Simulation summary

intermetallic TiAu4 (I4/m) (-0.75% strain applied along the [100] axis) was studied in r2SCAN meta-GGA, where its near-Fermi-level density of states (DOS, window half-width ≈ 0.2 eV) equals 0.647 states/eV per atom, its strain-induced change in total energy equals 0.263 meV atom⁻¹ and its tension-positive uniaxial stress equals -0.608 GPa.
intermetallic ErPt5 (P6/mmm) was studied in r2SCAN meta-GGA (remark: doubtful), where its near-Fermi-level density of states (DOS, window half-width ≈ 0.2 eV) equals 1.180 states/eV per atom.
intermetallic MoPtNi2 (I-4m2) was studied in BEEF-vdW, where its near-Fermi-level density of states (DOS, window half-width ≈ 0.2 eV) equals 0.847 states/eV per atom and its mean Fermi speed equals 2.865 10⁵ m/s.
Within GGA-PBEsol, CaTi2Ga4 (I4/mmm) (remark: doubtful: the average over energy may be far from the value at the Fermi level itself, and can even change the other way) is found to have a near-Fermi-level density of states (DOS, window half-width ≈ 0.2 eV) of 0.782 states/eV per atom.
LuNbGe4 (Amm2) (on the lattice of LuHfGe4) was studied in r2SCAN meta-GGA, where its near-Fermi-level density of states (DOS, window half-width ≈ 0.2 eV) equals 0.257 states/eV per atom.
intermetallic CaRh3Sn2 (P6mm) was studied in DFT-LDA (remark: doubtful), where its near-Fermi-level density of states (DOS, window half-width ≈ 0.2 eV) equals 0.497 states/eV per atom.
Within AM05, BaFe2C2 (barium iron carbide) (I4/mmm) is found to have a near-Fermi-level density of states (DOS, window half-width ≈ 0.2 eV) of 0.649 states/eV per atom.
Within GGA-PBEsol, TaTiN2 (tantalum titanium nitride) (Cmc2_1) is found to have a near-Fermi-level density of states (DOS, window half-width ≈ 0.2 eV) of 0.601 states/eV per atom, a G_Hill of 207.8 GPa, a VRH-averaged elastic modulus E of 511.6 GPa, a Poisson's ratio (Voigt–Reuss–Hill average) of 0.231, a vL (polycrystal) of 7.491 km s⁻¹ and a transverse elastic wave velocity in the polycrystal of 4.431 km s⁻¹.
intermetallic BaPdZn2 (R-3m) (+3.6% biaxial strain parallel to (0001), zero out-of-plane strain) was studied in OFR2, where its near-Fermi-level density of states (DOS, window half-width ≈ 0.2 eV) equals 0.559 states/eV per atom, its mean Fermi speed equals 5.206 10⁵ m/s, its strain-induced change in total energy equals 28.21 meV atom⁻¹ and its average in-plane normal stress (+ tensile, − compressive) equals 5.124 GPa.
Within WC, TaNiSi (F-43m) (-1% biaxial strain in the (001) plane) is found to have a near-Fermi-level density of states (DOS, window half-width ≈ 0.2 eV) of 0.733 states/eV per atom and a mean Fermi speed of 3.842 10⁵ m/s.
C54 TiSi2 (Fddd) was studied in r2SCAN meta-GGA, where its near-Fermi-level density of states (DOS, window half-width ≈ 0.2 eV) equals 0.344 states/eV per atom, its isotropically averaged Drude plasma energy equals 5.303 eV and its direction-averaged ρλ equals 12.22 10⁻¹⁶ Ω m². In experiments on it, the plasma energy is 4.2 eV (optical).
Ta2Se3 (tantalum selenide) (P2_1/m) ((100) in-plane biaxial strain of -2.4%) was studied in HSE06 hybrid DFT, where its near-Fermi-level density of states (DOS, window half-width ≈ 0.2 eV) equals 0.263 states/eV per atom, its strain-induced change in total energy equals 13.58 meV atom⁻¹ and its average in-plane normal stress (+ tensile, − compressive) equals -4.956 GPa.